Q: What does optB88-vdW//PBE0-D3(BJ) give for the gas-phase reaction Nb(CH3)3Cl2 → Nb(CH3)3Cl + Cl (remark: not checked against measurements)?
A: The Δ<sub>r</sub>H(298 K) is 392.6 kJ/mol.

Q: What does r2SCAN-D4//PBE0-D3(BJ) give for the gas-phase reaction AlH2(NEtMe) → AlH + HNEtMe (remark: not checked against measurements)?
A: The ΔH<sub>rxn</sub> at 298 K is 231.5 kJ/mol.

Q: What does ωB97M(2)//PBE0-D3(BJ) give for the gas-phase reaction MoO2Cl2 → MoO2Cl + Cl?
A: The Δ<sub>r</sub>H(298 K) is 413.4 kJ/mol.

Task: estimate the ωB97M-V//PBE0-D3(BJ) result for the gas-phase reaction BiH2(iBu) → BiH + isobutane (remark: not checked against measurements; spin-orbit coupling is treated only roughly).
Answer: ΔH<sub>rxn</sub> at 298 K -27.3 kJ/mol, Gibbs free energy change of the reaction at 298 K and 1 bar -64 kJ/mol, Gibbs free energy change of the reaction at 500 K and 1 bar -90 kJ/mol and Gibbs free energy change of the reaction at 700 K and 1 bar -115 kJ/mol

Q: What does ωB97M-V//PBE0-D3(BJ) give for the gas-phase reaction Si2Cl6 + HF → Si(SiCl3)FCl2 + HCl?
A: The ΔH<sub>rxn</sub> at 298 K is -42.7 kJ/mol, the Gibbs free energy change of the reaction at 298 K and 1 bar is -48 kJ/mol, the Gibbs free energy change of the reaction at 500 K and 1 bar is -52 kJ/mol and the Gibbs free energy change of the reaction at 700 K and 1 bar is -56 kJ/mol.

Task: estimate the ωB97M-V//ωB97X-D3(BJ) result for the gas-phase reaction Hf(CH3)2Cp2 + cyclo[NHSiH2NHSiH2] → Hf(NHSiH2NHSiH2(cyclo[CHCHCHCHCH]))(CH3)2Cp (second reactant: a molecular model of a silazane ring of two Si; surface modeled: silicon nitride) (remark: not checked against measurements; the new group bends back onto the metal, which a surface may not allow; a structure keeps a stray imaginary mode).
Answer: Δ<sub>r</sub>H(298 K) 7.4 kJ/mol, molar Gibbs energy change on reaction at 100 °C and a pressure of 1 bar 69.3 kJ/mol, molar Gibbs energy change on reaction at 200 °C and a pressure of 1 bar 87.2 kJ/mol, molar Gibbs energy change on reaction at 300 °C and a pressure of 1 bar 105.0 kJ/mol and molar Gibbs energy change on reaction at 400 °C and a pressure of 1 bar 122.9 kJ/mol

Task: estimate the CCSD(T)//ωB97X-D3(BJ) result for the insertion channel of the gas-phase SiF<sub>2</sub> + MoO<sub>2</sub>Cl<sub>2</sub> reaction leading to MoO<sub>2</sub>(SiClF<sub>2</sub>)Cl (remark: the same calculation in ωB97M-V missed its lab check on transition metals' reaction enthalpies; a species has a lower, rearranged form).
Answer: Δ<sub>r</sub>H(298 K) -106.4 kJ/mol

Task: estimate the r2SCAN+rVV10//PBE0-D3(BJ) result for the gas-phase reaction SiH3N(C(CH3)(NCH3))(CH3) → CH3NC(CH3)NCH2 + SiH4 (remark: not checked against measurements).
Answer: Δ<sub>r</sub>H(298 K) 179.0 kJ/mol

Task: estimate the ωB97M(2)//PBE0-D3(BJ) result for the gas-phase reaction CrO2(OtBu)2 → CrO2(OH)(OtBu) + Me2C=CH2 (remark: not checked against measurements).
Answer: ΔH<sub>rxn</sub> at 298 K 89.7 kJ/mol

Task: estimate the r2SCAN+rVV10//PBE0-D3(BJ) result for the gas-phase reaction Sc(Me-amd)3 → Sc(CH3NC(CH2)NCH3)(Me-amd) + HMe-amd (HMe-amd: N,N'-dimethylacetamidine, Me-amd: N,N'-dimethylacetamidinate) (remark: not checked against measurements).
Answer: Δ<sub>r</sub>H(298 K) 265.4 kJ/mol

Q: What does r2SCAN-D4//PBE0-D3(BJ) give for the gas-phase reaction Hf(OMe)4 + HF → HfF(OMe)3 + MeOH (remark: not checked against measurements)?
A: The ΔH<sub>rxn</sub> at 298 K is -50.8 kJ/mol.

Q: What does optB88-vdW//PBE0-D3(BJ) give for the gas-phase reaction CH3NHCHCH2 → CH3NCHCH2 + H (remark: not checked against measurements)?
A: The Δ<sub>r</sub>H(298 K) is 347.1 kJ/mol.

Q: What does ωB97M(2)//PBE0-D3(BJ) give for the gas-phase reaction Y(hfac)3 + H2O → Y(OH)(hfac)2 + Hhfac (hfac: hexafluoroacetylacetonato) (remark: not checked against measurements)?
A: The ΔH<sub>rxn</sub> at 298 K is 108.9 kJ/mol.

Task: estimate the ωB97M-V//PBE0-D3(BJ) in PySCF result for the gas-phase reaction SiH3OCH(CH2N(CH3)2)(CH3) → SiH3OC(CH2)(CH3) + HN(CH3)2 (remark: not checked against measurements).
Answer: Δ<sub>r</sub>H(298 K) 70.8 kJ/mol

Task: estimate the optB88-vdW//PBE0-D3(BJ) result for the gas-phase reaction Ru(tmm)(CO)3 → Ru(CO)3 + tmm (tmm: trimethylenemethane) (remark: not checked against measurements; a species has a lower, rearranged form).
Answer: Δ<sub>r</sub>H(298 K) 414.5 kJ/mol

Task: estimate the CCSD(T)//PBE0-D3(BJ) result for the gas-phase reaction WCp2H2 + H2O → WCp2H(OH) + H2 (remark: not checked against measurements).
Answer: ΔH<sub>rxn</sub> at 298 K 30.2 kJ/mol

Task: estimate the r2SCAN+rVV10//PBE0-D3(BJ) result for the gas-phase reaction HBr → Br + H (remark: not checked against measurements).
Answer: Δ<sub>r</sub>H(298 K) 360.9 kJ/mol

Task: estimate the PBE0-D3(BJ)//ωB97X-D3(BJ) result for the vapor-phase conversion of NbCl<sub>5</sub> and Zn(C<sub>2</sub>H<sub>5</sub>)<sub>2</sub> into Nb(C<sub>2</sub>H<sub>5</sub>)Cl<sub>4</sub> and Zn(C<sub>2</sub>H<sub>5</sub>)Cl by exchange of ligands (remark: not checked against measurements).
Answer: Δ<sub>r</sub>H(298 K) -58.0 kJ/mol

Task: estimate the PW6B95-D3(BJ)//ωB97X-D3(BJ) result for the gas-phase reaction Ru(EtCp)2 + Si(NH2)4 → Ru(NHSi(NH2)3)(EtCp) + EtCpH (second reactant: a molecular model of an amino group; surface modeled: silicon nitride; EtCpH: 1-ethylcyclopentadiene) (remark: not checked against measurements; the new group bends back onto the metal, which a surface may not allow).
Answer: Δ<sub>r</sub>H(298 K) 209.6 kJ/mol

Q: What does PBE0-D3(BJ)//ωB97X-D3(BJ) give for the gas-phase silylation AlCl3 + SiH4 → Al(SiH3)Cl2 + HCl (remark: not checked against measurements)?
A: The Δ<sub>r</sub>H(298 K) is 128.1 kJ/mol.

Q: What does ωB97M-V//ωB97X-D3(BJ) give for the gas-phase ligand exchange HfI4 + AlCl3 → HfClI3 + AlCl2I (remark: not checked against measurements)?
A: The Δ<sub>r</sub>H(298 K) is -5.0 kJ/mol, the molar Gibbs energy change on reaction at 100 °C and a pressure of 1 bar is -15.0 kJ/mol, the molar Gibbs energy change on reaction at 200 °C and a pressure of 1 bar is -17.8 kJ/mol, the molar Gibbs energy change on reaction at 300 °C and a pressure of 1 bar is -20.6 kJ/mol and the molar Gibbs energy change on reaction at 400 °C and a pressure of 1 bar is -23.4 kJ/mol.

Q: What does CCSD(T)//PBE0-D3(BJ) give for the gas-phase reaction PH2(tBu) + HF → PH(tBu)F + H2?
A: The ΔH<sub>rxn</sub> at 298 K is -8.8 kJ/mol.

Q: What does PBE0-D3(BJ)//ωB97X-D3(BJ) give for the gas-phase reaction HF + cyclo[OSiH2OSiH2OSiH2] → HOSiH2OSiH2OSiH2F (second reactant: a molecular model of a siloxane ring of three Si; surface modeled: silica) (remark: not checked against measurements)?
A: The Δ<sub>r</sub>H(298 K) is -55.7 kJ/mol.

Q: What does r2SCAN-D4//ωB97X-D3(BJ) give for gas-phase HCl activation by Pt(CH<sub>3</sub>)<sub>2</sub>(CO) through oxidative addition to yield PtH(CH<sub>3</sub>)<sub>2</sub>Cl(CO) (remark: the same calculation in ωB97M-V missed its lab check on transition metals' reaction enthalpies; a species has a lower, rearranged form)?
A: The Δ<sub>r</sub>H(298 K) is -51.8 kJ/mol.

Q: What does ωB97M-V//ωB97X-D3(BJ) give for the gas-phase reaction HfCl4 + Si(CH3)(OSiH3)3 → Hf(CH3)Cl3 + SiCl(OSiH3)3 (second reactant: a molecular model of a methyl; surface modeled: a low-k organosilicate) (remark: not checked against measurements)?
A: The Δ<sub>r</sub>H(298 K) is 93.1 kJ/mol, the molar Gibbs energy change on reaction at 100 °C and a pressure of 1 bar is 77.5 kJ/mol, the molar Gibbs energy change on reaction at 200 °C and a pressure of 1 bar is 74.0 kJ/mol, the molar Gibbs energy change on reaction at 300 °C and a pressure of 1 bar is 70.6 kJ/mol and the molar Gibbs energy change on reaction at 400 °C and a pressure of 1 bar is 67.1 kJ/mol.

Task: estimate the ωB97M-V//PBE0-D3(BJ) result for the gas-phase reaction HI → H + I (remark: not checked against measurements).
Answer: Δ<sub>r</sub>H(298 K) 284.9 kJ/mol

Q: What does CCSD(T)//ωB97X-D3(BJ) give for gas-phase Si<sub>2</sub>H<sub>6</sub> activation by Rh(CH<sub>2</sub>CHCH<sub>2</sub>)(CO) through oxidative addition to yield Rh(CH<sub>2</sub>CHCH<sub>2</sub>)(SiH<sub>3</sub>)<sub>2</sub>(CO) (remark: the same calculation in ωB97M-V missed its lab check on transition metals' reaction enthalpies; the bond is only partly broken in the product)?
A: The Δ<sub>r</sub>H(298 K) is -177.5 kJ/mol.

Task: estimate the ωB97M(2)//PBE0-D3(BJ) result for the gas-phase reaction GaI3 + H2O → GaI2(OH) + HI (remark: not checked against measurements).
Answer: ΔH<sub>rxn</sub> at 298 K 67.6 kJ/mol

Task: estimate the r2SCAN-D4//ωB97X-D3(BJ) result for the gas-phase protolysis InCl3 + N2H4 → In(NH2NH)Cl2 + HCl.
Answer: Δ<sub>r</sub>H(298 K) 91.6 kJ/mol

Q: What does ωB97M(2)//PBE0-D3(BJ) give for the gas-phase reaction Ti(iBu)(OMe)3 → TiH(OMe)3 + Me2C=CH2 (remark: not checked against measurements)?
A: The ΔH<sub>rxn</sub> at 298 K is 106.4 kJ/mol.

Task: estimate the ωB97M-V//PBE0-D3(BJ) result for the gas-phase reaction CHCCHCCCHCHO → CHCCHCCCH + HCO (remark: not checked against measurements).
Answer: Δ<sub>r</sub>H(298 K) 333.5 kJ/mol

Task: estimate the optB88-vdW//PBE0-D3(BJ) result for the gas-phase reaction cyclo[C(CH(CH3)2)CH2CH2CH(CH3)CH2CH] → cyclo[C(C(CH2)(CH3))CH2CH2CH(CH3)CH2CH] + H2 (remark: not checked against measurements).
Answer: Δ<sub>r</sub>H(298 K) 91.3 kJ/mol